Calculated properties

When C5H6N2O4 (space group P-1) (at 1.5 GPa) is calculated with HSE06+D3, the calculated Eg^dir is 4.923 eV.